Q: What does ωB97M-V//ωB97X-D3(BJ) give for gaseous Cr(C2Me2)(CO)4 (name: (2-butyne)tetracarbonylchromium)?
A: The Cr 3d weight in the excess-electron MO of the relaxed anion is 54 %, the C 2p weight in the excess-electron MO of the relaxed anion is 26 %, the O 2p weight in the excess-electron MO of the relaxed anion is 9 %, the C 2s weight in the excess-electron MO of the relaxed anion is 5 % and the r$_{rms}$ (added-electron orbital, anion at its optimized geometry) is 1.8 Å.